Simulation summary

## Ag4Si (space group P-421c)
LDA results
remark: doubtful: it includes the strain energy of another functional's geometry
formation energy per atom: 0.08 eV per atom

## ordered Hf0.25Zr0.5Ti0.25N (space group #99)
PBEsol results
formation energy per atom: -1.88 eV per atom

## IrCo2Ga (space group #216)
HSE06 results
remark: doubtful: it includes the strain energy of another functional's geometry
formation energy per atom: -0.34 eV per atom

## Ti2Co3NiGe4 (space group C222)
PET-OMat-S (machine-learned potential) results
formation energy per atom: -0.29 eV per atom

## NiSbAs (space group #31)
MACE-MPA-0 (machine-learned potential) results
formation energy per atom: -0.22 eV per atom

## Ca3V2O8 (space group #12)
LDA results
remark: doubtful: it includes the strain energy of another functional's geometry
formation energy per atom: -3.24 eV per atom
observed: Ca3V2O8 (R3c): formation enthalpy -3782.5 kJ/mol (298 K)

## Hf2SnS5Se (space group #8)
PET-OMat-S+D3(BJ) (machine-learned potential) results
formation energy per atom: -1.23 eV per atom

## stibnite Sb2S3 (space group #62), atomically thin sheet, 1L
r2SCAN+D3(BJ) results
formation energy per atom: -0.25 eV per atom

## Y6BSe3S2 (space group C2/m)
rev-vdW-DF2 results
remark: doubtful: it includes the strain energy of another functional's geometry
formation energy per atom: -1.84 eV per atom

## ordered Cu2CdSn0.5Si0.5SSe3 (space group #8)
r2SCAN results
formation energy per atom: -0.48 eV per atom

## Sc6Cu5Zn (space group #65)
r2SCAN+D3(BJ) results
remark: doubtful: it includes the strain energy of another functional's geometry
formation energy per atom: -0.30 eV per atom

## In3GaNAs3 (space group Cm)
PET-OMat-S (machine-learned potential) results
formation energy per atom: -0.09 eV per atom